Simulation summary

Ga_Au^{0} (site 2 of 3) in Sr2Au4Zn3Ga (P-4m2) (30-atom supercell, elemental reference states) was studied in PET-OMAD-S (machine-learned potential), where its energy of formation equals 0.4 eV.
Zr2MoSi2 (P4/mbm) was studied in WC, where its density of states within about 0.4 eV of the Fermi energy equals 0.418 states/eV per atom.
Within HISS, a neutral Sn-on-Se antisite (next to 2 Mn, 1 Sn and 1 Zn) in MnZnSnSe4 (Imma) (28-atom cell) is found to have a total spin moment per cell of 18.5 Bohr magnetons and a largest atomic spin magnetic moment of 4.587 Bohr magnetons.
Within r2SCAN+D3(BJ), O_S (site 3 of 5) in Sn4S5SeTe2 (Pm) (1-in-10 replacement) is found to have a density of states within about 0.4 eV of the Fermi energy of 0.200 states/eV per atom.